| crystal | case | functional | remark | result |
|---|---|---|---|---|
| amorphous oxide of Ga and Zn in the atomic ratio 1:2 | O atom (bonded to 1 Ga and 3 Zn; 2.96 Å from the defect) at an O vacancy (charge 0; the missing O was bonded to 1 Ga and 3 Zn; nearest metals Zn at 1.7 Å, Zn at 1.8 Å, Zn at 1.9 Å, Ga at 3.0 Å and Zn at 3.2 Å) | DFT (r2SCAN) | not checked against measurements; a learned potential made the glass; includes a lasting rearrangement of the glass; with the core hole its sign may differ | initial-state contribution to the O 1s binding energy shift from the average over O atoms in the defect-free film 0.08 eV; O 1s binding energy shift in the initial-state approximation, relative to the same atom without the defect -0.06 eV |
| H-terminated Ge(111) (one H per top Ge atom) with 3.2 H per nm² additionally adsorbed | reaction H(g) → H(surface), surface unit cell of 1.25 nm² | rev-vdW-DF2//r2SCAN+rVV10 | r2SCAN+rVV10 missed its lab check on metals; a rebuilt layer, which a real surface needn't reach | average reaction energy from zero to this coverage -2.13 eV |
| F⁻ attack on the Si-Si bond of SiF3-SiF3 in aqueous solution (silicon cluster model) | 3 added explicit waters, c(etchant) = 1 mol/L, along the associative path | PBE0-D3(BJ)/SMD//B3LYP-D4 | this method missed its lab check; no saddle was found, so a constrained structure stands in for it | activation free energy ΔG‡ from the isolated reactants to TS1 at 25 °C (H transfer with formation of the Si-O bond) 23.5 kJ/mol |
| amorphous mixed oxide of indium, gallium and zinc in the atomic proportions 5:1:6 | O atom (bonded to 3 In and 1 Zn; 3.14 Å from the defect) at an O vacancy holding one H (charge +1; as H on metal; the missing O was bonded to 2 In and 2 Zn; nearest metals Zn at 2.0 Å, In at 2.1 Å, In at 2.1 Å, Ga at 3.7 Å and Ga at 3.7 Å) | HSE06 on r2SCAN geometries | such values missed their lab check; a learned potential made the glass; includes a lasting rearrangement of the glass | ¹⁷O quadrupolar coupling constant C_Q 1.63 MHz |